Q: What does r2SCAN meta-GGA give for Sr4CoN3 (space group P4_2/mmc) (remark: the magnetic order is undecided)?
A: The net magnetic moment μ is 0.4 μB/atom.

Task: estimate the r2SCAN meta-GGA result for CaMgTe2 (space group R-3m).
Answer: net magnetic moment μ 0.0 μB/atom

Task: estimate the r2SCAN+rVV10 result for Ru3AlSb4 (space group P4/nmm) (remark: the magnetic order is undecided).
Answer: net magnetic moment μ 0.0 μB/atom

Task: estimate the r2SCAN+U result for NiSc3O6 (space group R3) (remark: the magnetic order is undecided).
Answer: net magnetic moment μ 0.1 μB/atom